DFT results

Task: estimate the r²SCAN on HSE06 geometries result for a pair made of an aluminum substitutional on silicon and a phosphorus substitutional on silicon (Al_Si–P_Si) in zircon (ZrSiO4) (charge +1, spin 1/2, about Cs symmetry, nucleus: P with 4 O at 1.54 Å, part of the defect, 5.24 Å from the atom with the most spin) (remark: the isotropic part lacks core polarization).
Answer: isotropic component of the phosphorus-31 hyperfine tensor -0.34 MHz and ³¹P dipolar HFC A_dip (A∥ = A_iso + 2A_dip) 0.19 MHz

Q: What does DD-PBE0 on r²SCAN geometries give for an Pt-atom interstitial in amorphous SiCN:H film material with hydrogen concentration of 39 at.% (total charge -1, E_F halfway between the band edges, sample mean over cells with the metal at each cell's lowest-energy site) (remark: not checked against measurements; the glass is a bond-switching model)?
A: The solution energy relative to a free platinum atom is -2.94 eV.

Q: What does r2SCAN give for tin dioxide (No. 136) (rutile-type lattice, shear plane (001), shear direction [010], with relaxation of all other stresses)?
A: The elastic strain energy per atom at a shear strain of 21% is 158.8 meV/atom, the elastic strain energy per atom at a shear strain of 24.5% is 213.3 meV/atom, the elastic strain energy per atom at a shear strain of 28% is 274.8 meV/atom, the elastic strain energy per atom at a shear strain of 31.5% is 344.0 meV/atom, the elastic strain energy per atom at a shear strain of 35% is 431.9 meV/atom and the elastic strain energy per atom at a shear strain of 35.9% is 462.7 meV/atom.

Q: What does ωB97X-D3(BJ) give for the ReF5 + SiCl3F abstraction channel of the gas-phase ReF6 + SiCl3 reaction?
A: The reacting Re-F bond length in reactant 1 is 1.82 Å, the Mayer bond order (MBO) of the reactive Re–F bond in the first reactant is 1.07 and the atomic charge of Re in the first reactant from Hirshfeld population analysis is 0.92 e.

Task: estimate the HSE06 result for a pair made of an yttrium substitutional on hafnium and a zirconium substitutional on hafnium (Y_Hf–Zr_Hf) in baddeleyite-type hafnia (charge +1, spin 1, about C1 symmetry, nucleus: O with 3 Hf at 2.06 to 2.16 Å, 2.6 Å from the atom with the most spin).
Answer: principal component of A(¹⁷O) with the smallest absolute value -0.25 MHz, intermediate-magnitude principal value of the ¹⁷O hyperfine tensor -0.31 MHz, principal component of A(¹⁷O) with the largest absolute value -23.6 MHz and core-polarization contribution to the ¹⁷O isotropic hyperfine coupling constant 6.55 MHz

Q: What does r²SCAN + transition-state theory with a kT/h prefactor give for V_O near the SiO2/Si(110) interface (5.0 Å into the amorphous SiO2 from interface 1, total charge 0, reaction: Si-Si + H2 → Si-H + H-Si) (remark: one path at one site in one model; not checked against measurements)?
A: The log10(k_f/s⁻¹) with zero-point energy correction at 125 °C is -13.2, the log10(k_f/s⁻¹) with zero-point energy correction at 400 °C is -2.3, the log10 of the backward rate constant in s⁻¹, including ZPE correction, at 125 °C is -18.2 and the log10 of the backward rate constant in s⁻¹, including ZPE correction, at 400 °C is -5.2.

Task: estimate the HSE06 result for interstitial O near the interface of Hf0.5Zr0.5O2/SiO2 on Si(001) (0.6 Å into the Si from interface 1, the upper (001) face of Si against SiO2, bonded to 2 Si at charge 0, bonded to 2 Si at charge -2) (remark: one site in one model; one charge is only metastable; its rebonding leaves an atom further out short of a bond; the defect moves or rebonds away from this site; not converged with the cell's size; its depth differs with its charge; this method missed its lab check; includes rebonding).
Answer: mass-weighted displacement ΔQ between charge states 0 and -1 29.8 amu^½ Å

Task: estimate the DD-r²SCAN + one-dimensional multiphonon theory with HSE06 coupling result for a silver substitutional on gallium (Ag_Ga) in cubic gallium arsenide (total magnetization (μB): 2 for q = 0, 1 for q = -1) (remark: the carrier changes its orbital on the way; from an extrapolated curve; other routes probably dominate; such values missed their lab check badly, and real capture can be far faster).
Answer: hole-capture cross section of the -1 charge state at 300 K, direct multiphonon process 1.1e-16 cm²